Compound & System & Theory & Remark & Activation energy from the adsorbed state [eV] & Saddle-point energy relative to the separated reactants [eV] & Reverse activation barrier E$_a$(rev) [eV] & E$_a$,overall (largest energy increase from any state to a later one) [eV] \\
\hline
2×2 adatom structure of clean Ge(111) & reaction GeH3Cl(g) → GeH3* + Cl* (dissociative adsorption; GeH3 goes to the Ge rest atom and Cl to the Ge adatom) at an adatom and the nearest rest atom (bare Ge and bare Ge), 1.66 nm² supercell & RPBE//r²SCAN+rVV10 & r2SCAN+rVV10 missed its lab check on barriers & 0.24 & 0.43 & 1.17 & 0.43 \\